Simulation summary

r2SCAN+rVV10 run on alpha-cristobalite SiO2 (101) surface carrying 4.9 × 10¹⁴ single silanols/cm², band of the O-H stretch of OH bonded to Ge (one mode per cell) at the reacting site before the step Ge-O-H* + Hf(NMe2)4 → Ge-O-Hf(NMe2)3* + HNMe2 (earlier: GeCl4 binds at O-H and loses Cl as HCl, then H2O replaces the grafted group's Cl with OH, releasing HCl (three times)), 1.6 nm² surface cell (remark: such values missed their lab check in r2SCAN+rVV10) finished: harmonic frequency = 3801 1/cm, Morse estimate of the anharmonic vibrational wave number = 3617 1/cm, harmonic frequency with H replaced by D = 2767 1/cm